First-principles data

According to DFT-HSE06, a sheet of BiSbTe3 (P2/m) (2 layers) has an electron affinity χ of 4.26 eV.
According to DFT-PBEsol, ordered MnSi0.5Ge0.5 (P2_1, monoclinic) has a computed electronic band gap of 0.00 eV.
At the vdW-DF2 level, neutral N(i) in ordered Sn0.5Ge1.5SiN4 (Pm, monoclinic) (28-atom cell) shows a total spin magnetic moment of the cell of 1 μB and a largest atomic spin magnetic moment of 0.521 μB.
According to DFT-PBEsol, the (001) NaCl-type SrS surface (9.0 Å film) has an electron affinity χ of 2.15 eV.
According to DFT-PBE, MAX-phase Nb2GaC has a DOS within ~0.4 eV of EF of 0.415 states/eV per atom.
According to DFT-PBE, NaFeN (Cmc2_1, orthorhombic) (under -1% of biaxial strain in the (10-10) plane (on the ordered crystal's own axes)) has a computed largest energy gap near the Fermi level of 0.260 eV and a computed E_gap (HOMO-LUMO) of 0.260 eV.
At the DFT-PBEsol level, a (110) thin film of SiO2 (about 9 Å thick, with Se for the outermost O) shows an E_vac − EF of 3.44 eV.
According to DFT-r2SCAN, the (010) surface of TiNb2N3 (Cmcm) (15.3 Å film) has a γ_surf of 2.22 J/m2.
At the DFT-PBE level, the (11-20) YAuZn4 surface (P6/mmm, hexagonal) (8.8 Å film) (remark: doubtful) shows a DOS within ~0.2 eV of EF of 0.601 states/eV per atom.
According to PW91, the (110) B2 FeRh surface (4.2 Å film) has a net magnetic moment μ of 2.14 μB per atom.
At the DFT-PBE level, the (010) surface of TaNbAsP (Imm2) (3.4 Å film) shows a mean NN distance of 2.458 Å, a vertical distance between the film's topmost and bottommost nuclei of 4.870 Å and a smallest interatomic separation of 2.422 Å.
According to PBE+D3(BJ), a two-dimensional structure of WSTe (Pm, monoclinic) (1 layer) has a cleaving energy of 0.52 J/m2.
According to DFT-PBE, the (001) Zr2Ag surface (I4/mmm, tetragonal) (11.9 Å film) (remark: doubtful: it includes the strain energy of another functional's geometry) has a γ_surf of 2.23 J/m2.
According to DFT-PBE, the (10-10) surface of LuSc2N3 (P-3m1) (5.6 Å film) has an E_vac − EF of 3.87 eV.
According to PET-OMAD-S (machine-learned potential), Ru4CuAg3 (R-3m) has an isotropic shear modulus μ (Hill approximation) of 66.48 GPa, a VRH-averaged elastic modulus E of 180.3 GPa, an elastic stiffness coefficient c11 of 339.6 GPa, an elastic stiffness coefficient c12 of 216.2 GPa, an elastic stiffness coefficient c13 of 118.4 GPa and an elastic stiffness coefficient c33 of 314.8 GPa.
At the PBE+D3(BJ) level, S(Se) (site 2 of 5) in ordered MoSe1.25Te0.75 (P3m1, trigonal) (1 in 15) shows an energy of substitution of -0.44 eV.